DFT results

compound & space group & functional & formation energy [eV atom⁻¹] & measured \\
\hline
tetragonal AlNi$_6$Si & P4/mmm & optB88-vdW & -0.42 & - \\
LiCdAs & P63mc & PET-MAD-S 1.6 (machine-learned potential) & -0.53 & - \\
hexagonal KS & P6$_3$/mmc & r2SCAN & -1.12 & K2S2 (P-62m): formation enthalpy = -432.2 kJ/mol, or -1.12 eV/atom (298 K) \\
trigonal Ga$_2$ZnPt$_2$ & P$\bar{3}$m1 & HSE06 & -0.73 & - \\
orthorhombic Ge$_2$N$_2$O & Cmc2$_1$ & SevenNet-l3i5 (machine-learned potential) & -0.57 & - \\
triclinic CdCu$_2$SiSeSTe$_2$ & P1 & r2SCAN & -0.37 & - \\
tetragonal IrRu$_4$Nb$_3$ & I4/mmm & HSE06 & -0.26 & - \\
tetragonal AgZrHfMg & P4mm & PET-OMat-S (machine-learned potential) & -0.12 & - \\
rhombohedral Cu$_4$KP$_3$ & R$\bar{3}$m & PBEsol & -0.14 & - \\
tetragonal Sn$_4$Te$_5$ & I4/m & PBEsol & -0.21 & - \\
monoclinic AlBa$_2$GeP & P2$_1$/m & PBEsol & -0.75 & - \\
tetragonal NiLaCa$_2$Sr & P4/mmm & r²SCAN+rVV10 & -0.05 & - \\